DFT results

* TaLaBa₂O₆ (R3̄, #148): PBEsol lowest zone-centre optic mode frequency (negative when imaginary) 32.09 1/cm, relative permittivity εr (electronic contribution, averaged over directions) 4.734, orientationally averaged refractive index in the long-wavelength limit 2.176, signed birefringence (nε − nω) -0.032
* Ga5Sb3Se3 (Pmm2): r²SCAN lowest zone-centre optic mode frequency (negative when imaginary) 38.83 1/cm, mean κ_lat (T = 300 K) 6.930 W m⁻¹ K⁻¹, isotopically pure lattice thermal conductivity κ_pure at 300 K, averaged over x, y and z 7.047 W m⁻¹ K⁻¹
* GaAl₂Zr (I4/mmm, #139): PBEsol lowest zone-centre optic mode frequency (negative when imaginary) 79.25 1/cm
* NaGaSnS4 (I-4): PBEsol lowest zone-centre optic mode frequency (negative when imaginary) 79.18 1/cm, relative permittivity εr (electronic contribution, averaged over directions) 5.116, orientationally averaged refractive index in the long-wavelength limit 2.262, signed birefringence (nε − nω) -0.004
* PtAgKF₆ (P312, #149), same cell size and shape as RbAgPtF₆: r²SCAN lowest zone-centre optic mode frequency (negative when imaginary) 30.71 1/cm, relative permittivity εr (electronic contribution, averaged over directions) 2.213, orientationally averaged refractive index in the long-wavelength limit 1.488, signed birefringence (nε − nω) -0.130
* In₄CdP₄Se (R3m, #160), applied [11̄00]–[112̄0] shear of +2.4%: PBEsol lowest zone-centre optic mode frequency (negative when imaginary) 31.35 1/cm
* SnS₂ (Pbcn, #60): MACE-MPA-0 (machine-learned potential) lowest zone-centre optic mode frequency (negative when imaginary) 38.89 1/cm
* In₂AuPd (P4/mmm, #123), at 5 GPa: HSE06 lowest zone-centre optic mode frequency (negative when imaginary) 64.17 1/cm